Computed values

Q: What does HISS give for an O vacancy with added Cl near the interface of amorphous HfO2 on amorphous SiO2 (5.5 Å into the amorphous HfO2 from interface 1) (remark: one site in one model; a metastable level in HSE06; includes a wider rearrangement of the stack; the same calculation in HSE06 missed its lab check)?
A: The transition level above valence band of amorphous HfO2 (+3/+2) is 1.62 eV.

Task: estimate the r2SCAN ΔSCF on r2SCAN+rVV10 geometries result for a C atom (in C5HF6O2, which has no bond to the surface; bonded to 3 F and C; one of 2 alike) of reacted hexafluoroacetylacetone (enol) (split into C5HF6O2 (with no bond to the surface) and H (on O)) on GaN(0001) with 75% OH and 25% H₂O on the top-layer Ga sites (θ = 0.95 nm⁻²) (remark: its lab check passed, but had no case like this; the slab has an unscreened polarization field; the surface is metastable, as it has a lower form; the slab's own field lowers the top's lines by roughly 0.2 eV against the substrate's; other products may be lower).
Answer: core-level C 1s binding energy (from the vacuum level of the adsorbate-free surface, calibrated to one measured line) 297.03 eV

Q: What does DFT-HSE06 give for a near-interface V_O–F complex for SiO₂ on polar-face 4H-SiC (0.7 Å into the amorphous SiO₂ from interface 2, the C face (000-1) of 4H-SiC against SiO₂) (remark: one site in one model; its depth differs with its charge; not checked against measurements)?
A: The passivation reaction energy (negative if exothermic) exchanging atoms with F2 molecules (Fermi level at mid-gap of 4H-SiC) is -3.81 eV and the passivation reaction energy (negative if exothermic) from HF, releasing 1/2 H2 (Fermi level at mid-gap of 4H-SiC) is -0.90 eV.

Q: What does LAK on r2SCAN geometries give for an O atom (bonded to 1 In and 2 Ga; 2.64 Å from the defect) at an O vacancy (charge 0; the missing O was bonded to 1 In and 2 Ga; nearest metals In at 1.8 Å, Ga at 1.8 Å, Ga at 3.0 Å, Ga at 3.1 Å and Ga at 3.5 Å) in amorphous In-Ga oxide (In:Ga = 1:5) (remark: such values missed their lab check; a learned potential made the glass)?
A: The quadrupole coupling C_Q of ¹⁷O is 5.96 MHz.

Q: What does rev-vdW-DF2 give for bond cleavage in MoOCl₄* forming MoOCl₃* + Cl* on Si-terminated tetragonal MoSi₂(112) after preadsorption of 6.5 Cl atoms nm⁻² (slab cell with a surface area of 1.24 nm²) (remark: this method missed its lab check on clean surfaces' barriers; the saddle has no imaginary mode on a rigid slab; the surface itself rearranges; the layer rearranges into a higher form than its reference, and a lower one may exist; may include a further rebuilding of the surface; any barrier to entering the layer is left out)?
A: The energy of the transition state relative to the gas-phase reactant is -0.48 eV.

Task: estimate the HSE06 on r2SCAN geometries result for an O atom (bonded to 3 Ga at 1.85 to 1.89 Å) (the 2nd highest in coupling of 4 such) in amorphous Ga-Zn-O with Ga:Zn = 5:1 (quenched structure 8, no defects) (remark: such values missed their lab check; a learned potential made the glass).
Answer: quadrupole coupling C_Q of ¹⁷O 5.99 MHz

Q: What does transition-state theory on r2SCAN+rVV10 give for the etch step (*O)2SiF2 + COF2(g) → (*O)SiF3 + *OCOF (COF2 breaking the Si-O back bond; once the site has reacted with 1 HF) on a-SiO₂ with 4.1 F atoms/nm² (cleavage of the 1.60 Å bond of the Si initially coordinated by F at 1.56 and 1.57 Å and O at 1.60 and 1.60 Å, cell area 1.45 nm²) (remark: this method missed its lab check on barriers; one patch of a glass that a learned potential made; one site of one small amorphous model; the surface is metastable, as it has a lower form)?
A: The log10 of the rate of crossing the barrier in s⁻¹ (from the gas at 1 Torr, per free site, 25 °C) is -23.2, the log10 of the rate of crossing the barrier in s⁻¹ (from the gas at 1 Torr, per free site, 250 °C) is -13.1, the log10 of the rate of crossing the barrier in s⁻¹ (from the gas at 1 Torr, per free site, 600 °C) is -7.5, the log10 of the rate constant of crossing the barrier in s⁻¹ (from the adsorbed state, 25 °C) is -19.4, the log10 of the rate constant of crossing the barrier in s⁻¹ (from the adsorbed state, 250 °C) is -6.3 and the log10 of the rate constant of crossing the barrier in s⁻¹ (from the adsorbed state, 600 °C) is 0.6.

Q: What does r2SCAN on HSE06 geometries give for O on N's site next to O on N's site in h-BN (P63/mmc) (at the measured lattice, charge +1, spin 1/2, about Cs symmetry, nucleus: O with 3 B at 1.45 to 1.56 Å, part of the defect, 1.56 Å from the atom with the most spin, mean of 2 alike) (remark: in a test radical the isotropic part was over 25% off the all-electron value)?
A: The isotropic ¹⁷O hyperfine coupling a is -74.8 MHz and the axial ¹⁷O hyperfine coupling b (A∥ = a + 2b) is -6.84 MHz.